SevenNet-l3i5 (machine-learned potential) run on Au (Fm-3m), Pd substituting for Au, 1 in 27 finished: substitution energy = -0.28 eV
PBE+D3(BJ) run on La2OS2 (Pnma), (010) surface, 8.1 Å film finished: E_vac − E_CBM = 1.94 eV
DFT (PBEsol) run on CaMg3CdO5 (Imm2) finished: average bond length from Ca to its 6 closest atoms = 2.274 Å
DFT (PBEsol) run on ordered Sn0.5Ge0.5 (Pmma) finished: atomic volume = 28.6 A^3/atom
DFT (PBE) run on Ti2SnO6 (C222) finished: orientationally averaged electronic relative permittivity εr,∞ = 3.183
DFT (PBE) run on InGaScAlO6 (R3) (remark: doubtful: it includes the strain energy of another functional's geometry) finished: mixing energy relative to InGaAl2O6 and InGaSc2O6 in the R3 structure = 17.17 meV/atom
r2SCAN meta-GGA run on In, (001)-oriented slab, thickness t ≈ 7 Å finished: workfunction = 4.28 eV
rev-vdW-DF2 run on GeBiSbSe4 (R3m) finished: lattice parameter a = 4.064 Å, cell parameter along the c axis = 39.04 Å, crystallographic density Dx = 6.415 g cm⁻³, average nearest-neighbour interatomic distance = 2.823 Å, mean interlayer distance = 13.01 Å
SCAN run on TiWO4 (Pc) (remark: doubtful: it includes the strain energy of another functional's geometry) finished: ΔEf = -2.57 eV per atom
MACE-MPA-0 (machine-learned potential) run on rock-salt HfC (Fm-3m), neutral carbon vacancy, Hf-rich limit, 32-atom supercell finished: defect formation energy = -0.56 eV
DFT (PBEsol) run on (110)-oriented zinc-blende Si0.5Ge0.5 surface, H-passivated thin film, t = 9.9 Å (remark: doubtful: it includes the strain energy of another functional's geometry) finished: E_surf with the bulk solid and H2 molecules as reference states = 0.253 J m-2
DFT (PBEsol) run on ZrN (P6_3/mmc), substitutional hafnium impurity at the zirconium site, 12.5% Hf-doped finished: density of states within about 0.4 eV of the Fermi energy = 0.264 states/eV per atom